Computed values

According to transition-state theory on RPBE//r2SCAN+rVV10, the reaction SiH3CH3(g) → SiH2CH3* + H* (dissociative adsorption) at the two atoms of one dimer (bare Si and bare Si) on clean Si(001)-2×1, calculated in a cell of four dimers (surface cell area 1.18 nm²) (remark: r2SCAN+rVV10 missed its lab check on barriers) has a log10 of the rate of crossing the barrier in s⁻¹ (from the gas at 1 Torr, per free site, 400 °C) of -0.7, a log10 of the rate of crossing the barrier in s⁻¹ (from the gas at 1 Torr, per free site, 600 °C) of -0.1, a log10 of the rate of crossing the barrier in s⁻¹ (from the gas at 1 Torr, per free site, 800 °C) of 0.3 and a log10 of the rate of crossing the barrier in s⁻¹ (from the gas at 1 Torr, per free site, 1000 °C) of 0.7.